trigonal rubidium hexafluorogermanate / r2SCAN / density: 4.23 g/cm³ / energy above competing phases: -64 meV/atom / cohesive energy: 4.19 eV/atom
LuMnC2 (lutetium manganese carbide) (Pnma, No. 62) / r2SCAN / density: 9.37 g/cm³ / energy above competing phases: 177 meV/atom / cohesive energy: 5.87 eV/atom / states at Fermi level: 0.39 per eV per atom
KNO3 (R3m) / r2SCAN / density: 2.22 g/cm³ / energy above competing phases: -142 meV/atom / cohesive energy: 3.89 eV/atom; vs lab value: KNO3 (Pnma): cohesive energy = 1804.1 kJ/mol, or 3.7396 eV per atom (enthalpy of atomisation at 298 K); KNO3 (α, Pnma): density = 2.11 g/cm³ (289 K)
Ba3Hf3GeS10 (P-1, No. 2) / r2SCAN+rVV10 / density: 5.24 g/cm³ / energy above competing phases: 50 meV/atom / cohesive energy: 5.52 eV/atom
BaAu2GeSe4 (P-421c, No. 114) / r2SCAN+rVV10 / density: 7.05 g/cm³ / energy above competing phases: 13 meV/atom / cohesive energy: 3.86 eV/atom
KNaCl2 (potassium sodium chloride) (Pmmn, No. 59) / r2SCAN+rVV10 / density: 2.11 g/cm³ / cohesive energy: 3.35 eV/atom; vs lab value: Na0.5K0.5Cl (alloy, Fm-3m): density = 2.0538 g/cm³ (X-ray density from lattice constant)
SrTa4O11 (strontium tantalum oxide) (P6322, No. 182) / r2SCAN+rVV10 / density: 7.87 g/cm³ / energy above competing phases: -11 meV/atom / cohesive energy: 7.43 eV/atom
KAgSe (potassium silver selenide) (P63/mmc, No. 194) / r2SCAN+rVV10 / density: 4.73 g/cm³ / energy above competing phases: -20 meV/atom / cohesive energy: 3.07 eV/atom; vs lab value: KAgSe (PbFCl type, P4/nmm): density = 4.84 g/cm³ (X-ray density, X-ray diffraction)
MoRe2B4C (P3m1, No. 156) / r2SCAN / density: 11.56 g/cm³ / energy above competing phases: 60 meV/atom / cohesive energy: 6.97 eV/atom / states at Fermi level: 0.23 per eV per atom
Ba2MnS3 (barium manganese sulfide) (Pnma, No. 62) / r2SCAN+rVV10 / density: 4.39 g/cm³ / energy above competing phases: -14 meV/atom / cohesive energy: 4.90 eV/atom
Bi2Ge2TeSe4 (P-3m1, No. 164) / r2SCAN+rVV10 / density: 6.92 g/cm³ / energy above competing phases: 45 meV/atom / cohesive energy: 3.23 eV/atom
LiMg4GaP4 (C2/m) / LAK / density: 2.56 g/cm³
HgVO3 (mercury vanadium oxide) (C2/m, No. 12) / r2SCAN+rVV10 / density: 6.57 g/cm³ / energy above competing phases: 19 meV/atom / cohesive energy: 4.74 eV/atom
Ti2Se2S (P21/m, No. 11) / r2SCAN / density: 4.71 g/cm³ / energy above competing phases: 21 meV/atom / cohesive energy: 4.92 eV/atom / states at Fermi level: 0.39 per eV per atom
La-Ag-Al compound LaAgAl3 (I4mm, No. 107) / r2SCAN / density: 5.16 g/cm³ / energy above competing phases: -29 meV/atom / cohesive energy: 3.98 eV/atom / states at Fermi level: 0.26 per eV per atom
NbRh6Si4 (P-6m2) / r2SCAN / density: 8.96 g/cm³ / cohesive energy: 6.02 eV/atom / states at Fermi level: 0.54 per eV per atom
Li3GaSiO5 (Pna21, No. 33) / r2SCAN / density: 3.26 g/cm³ / energy above competing phases: -8 meV/atom / cohesive energy: 5.18 eV/atom
Sc4RuCd5 (P4/m) / r2SCAN / density: 6.81 g/cm³ / energy above competing phases: 43 meV/atom / cohesive energy: 3.12 eV/atom / states at Fermi level: 0.54 per eV per atom
TbNiAl4Ge2 (R-3m) / r2SCAN / density: 5.30 g/cm³ / energy above competing phases: -51 meV/atom / states at Fermi level: 0.16 per eV per atom
KIO4 (I41/a) / r2SCAN / density: 3.71 g/cm³ / cohesive energy: 3.00 eV/atom; vs lab value: density = 3.62 g/cm³
CeGeO4 (I41/a) / r2SCAN+rVV10 / density: 6.41 g/cm³ / energy above competing phases: 34 meV/atom / cohesive energy: 6.10 eV/atom
Sc2UO5F2 (Cmmm, No. 65) / r2SCAN / density: 4.89 g/cm³ / energy above competing phases: 37 meV/atom / cohesive energy: 6.65 eV/atom
TiNb8C8 (titanium niobium carbide) (P-31m, No. 162) / r2SCAN / density: 7.38 g/cm³ / energy above competing phases: -5 meV/atom / cohesive energy: 7.62 eV/atom / states at Fermi level: 0.26 per eV per atom
Ti4Mo2TcCu (P4/mmm) / PBE / density: 7.35 g/cm³ / energy above competing phases: 21 meV/atom / cohesive energy: 5.72 eV/atom / states at Fermi level: 0.97 per eV per atom
MoHg5Se2 (molybdenum mercury selenide) (P-3m1, No. 164) / r2SCAN+rVV10 / density: 10.83 g/cm³ / cohesive energy: 2.16 eV/atom / states at Fermi level: 0.168 per eV per atom
defect chalcopyrite HgAl2Te4 / r2SCAN+rVV10 / density: 5.65 g/cm³ / energy above competing phases: -28 meV/atom / cohesive energy: 3.06 eV/atom; vs lab value: density = 5.81 g/cm³ (defect chalcopyrite, structure assignment uncertain)
Zr4P3Te2 (P-3m1) / r2SCAN+rVV10 / density: 5.96 g/cm³ / energy above competing phases: 20 meV/atom / cohesive energy: 5.79 eV/atom / states at Fermi level: 0.41 per eV per atom
Mg-Pd-Bi compound Mg3Pd2Bi (P4/mmm, No. 123) / r2SCAN / density: 7.07 g/cm³ / energy above competing phases: 74 meV/atom / cohesive energy: 3.10 eV/atom / states at Fermi level: 0.37 per eV per atom
La-Th compound La3Th (Pmmm, No. 47) / r2SCAN / density: 7.60 g/cm³ / energy above competing phases: 17 meV/atom / cohesive energy: 4.42 eV/atom / states at Fermi level: 1.13 per eV per atom
ZrNbSi (zirconium niobium silicide) (I4/mmm, No. 139) / r2SCAN / density: 6.48 g/cm³ / cohesive energy: 6.39 eV/atom / states at Fermi level: 0.446 per eV per atom
TaBeB (tantalum beryllium boride) (P-6m2, No. 187) / r2SCAN / density: 11.26 g/cm³ / cohesive energy: 6.71 eV/atom / states at Fermi level: 0.06 per eV per atom
ThGeTe (I4/mmm, No. 139) / r2SCAN+rVV10 / density: 8.83 g/cm³ / cohesive energy: 5.46 eV/atom / states at Fermi level: 0.20 per eV per atom; vs lab value: ThGeTe (tetragonal): density = 8.97 g/cm³ (powder, X-ray density)